| Crystal | Symmetry | Case | Method | Remark | Ionization potential (IP) [eV] |
|---|---|---|---|---|---|
| HfSn2S3Se3 | - | neutral Sn-on-S antisite (next to 3 Sn) in a sheet, 27-atom cell | rVV10 | doubtful | 5.64 |
| CdCaBaPAs (110) surface | No. 36 | film thickness 12.7 Å | BEEF-vdW | - | 3.27 |
| BaSe3 (001) surface | No. 63 | film thickness 14.6 Å | vdW-DF3-opt1 | - | 4.53 |
| NaHClBr (010) surface | No. 8 | film thickness 4.4 Å | TASK | - | 7.64 |
| ordered In0.5Ga0.5Se0.5Te0.5 | No. 186 | two-dimensional crystal, N = 3 layers | MS1 | doubtful | 5.74 |
| BaTeO4 (001) surface | No. 14 | film thickness 20.3 Å | LAK | - | 5.62 |
| ordered Hf0.5Zr0.5SSe | No. 12 | two-dimensional crystal, N = 3 layers | HSE06+D3(BJ) | - | 6.45 |
| Sr3SeTe2 | Immm | (001) surface, 13.8 Å film | GGA-PBEsol | - | 4.31 |
| GeAs2 | - | neutral Ge monovacancy (site 2 of 2) in a sheet, supercell of 48 atoms | GGA-PBEsol | - | 5.00 |
| CsC2N5 (001) surface | No. 15 | film thickness 6.0 Å | HSE | - | 7.44 |
| InSbSe3 | P3m1 | sheet, 2 layers | r2SCAN+D3(BJ)-ATM | doubtful | 4.95 |
| Tl2GeF6 (110) surface | No. 225 | film thickness 6.0 Å | GGA-PBEsol | - | 7.87 |
| W2ZrO8 | - | S on the O site (1-fold site) in a sheet, 1/24 substitution | HSE12s | doubtful | 8.83 |
| CuRbCl3 (100) surface | No. 139 | film thickness 6.8 Å | DFT-LDA | - | 6.77 |
| SnZrSe4 | No. 44 | two-dimensional crystal, 1L nanosheet | vdW-DF-cx | doubtful | 5.55 |
| CuScSrTe3 (010) surface | No. 11 | film thickness 4.2 Å | HSE | - | 5.84 |
| GaCl | No. 12 | two-dimensional crystal, 1L nanosheet | DFT-LDA | - | 4.89 |
| Al2GaAsSb2 (010) surface | No. 8 | film thickness 8.5 Å | GGA-PBEsol | - | 4.91 |
| CsHO (100) surface | No. 62 | film thickness 6.6 Å | HSE | - | 4.47 |
| CdTlSbBr6 (11-20) surface | No. 149 | film thickness 14.3 Å | r2SCAN+rVV10 | - | 6.67 |
| ordered Sb2SSe0.5Te1.5 | No. 8 | two-dimensional crystal, N = 2 layers | HSE06+D3(BJ) | doubtful | 6.15 |
| Ga4BAs3Sb2 (11-20) surface | No. 160 | film thickness 4.0 Å | vdW-DF3-opt2 | - | 5.29 |
| SnTiHf2S8 | No. 12 | two-dimensional crystal, N = 2 layers | HSE06+D3(BJ) | - | 6.99 |
| AuAgRb2H6 (100) surface | No. 139 | film thickness 5.8 Å | WC | - | 4.93 |
| CrSrO4 (001) surface | No. 88 | film thickness 9.2 Å | r²SCAN | - | 7.30 |
| Co2CdF6 (10-10) surface | No. 162 | film thickness 9.0 Å | r2SCAN+rVV10 | - | 5.73 |
| GeS2 (010) surface | No. 43 | film thickness 15.0 Å | vdW-DF3-opt2 | - | 6.37 |
| ZnHfN2 | I-42d | (110) surface, 9.9 Å film | GGA-PBEsol | - | 3.99 |
| YScN2 | I41/amd | (001) surface, 13.9 Å film | r²SCAN | - | 3.35 |
| MgCu2Se2 | - | (11-20) film, about 8 Å thick (on the ordered crystal's own axes), with Te for the outermost Se | GGA-PBEsol | - | 4.41 |
| ordered In0.75Ga0.25Se | No. 8 | two-dimensional crystal, 1L nanosheet | HSE06+D3(BJ) | doubtful | 6.37 |
| Ga3Al2P5 | C2 | (100) surface, 12.9 Å film | r²SCAN | - | 5.08 |